DFT results

formula & system & method & remark & mean electrostatic potential at layer 5's atoms minus layer 4's (from the bottom) [mV] & electron transfer upward from layer 4 to layer 5 [×10¹² cm⁻²] & mean electrostatic potential at layer 6's atoms minus layer 5's (from the bottom) [mV] & electron transfer upward from layer 5 to layer 6 [×10¹² cm⁻²] \\
\hline
6L WSe₂ stack with AbA BcB CaC BcB CaC BcB stacking & stacking sequence read from the bottom up, capital letters denote anions & r2SCAN+rVV10 & not checked against measurements & -47.1 & 1.49 & 38.9 & -1.37 \\